{"compound": "InSc", "space_group": "P4/mmm", "method": "DFT-r2SCAN", "volume per atom [A^3/atom]": 22.3}
{"compound": "F8Li6Sr", "space_group": "R-3", "method": "PET-MAD-S 1.6 (machine-learned potential)", "volume per atom [A^3/atom]": 10.5}
{"compound": "Al3PAs2", "space_group": "P3m1", "method": "DFT-PBEsol", "volume per atom [A^3/atom]": 22.1}
{"compound": "CdO6PtSn2", "space_group": "Cmmm", "system": "external pressure of 3 GPa", "method": "HISS", "volume per atom [A^3/atom]": 12.1}
{"compound": "Cd3Hg2Se5", "space_group": "I-4m2", "system": "uniaxially strained by -1% along [100]", "method": "DFT-HSE06", "volume per atom [A^3/atom]": 29.1}
{"compound": "Mg3La2", "space_group": "C2/m", "method": "DFT-r2SCAN", "remark": "doubtful: the cells may differ in a second way, such as a distortion that only some of them made, so their differences needn't come from the stated change", "volume per atom [A^3/atom]": 28.6}
{"compound": "CaCu2ScSi2", "space_group": "P-3m1", "method": "DFT-r2SCAN", "volume per atom [A^3/atom]": 17.6}
{"compound": "Sc2Te", "space_group": "I4/mmm", "system": "(001)-plane biaxial strain: -1.5%", "method": "DFT-HSE06", "volume per atom [A^3/atom]": 22.0}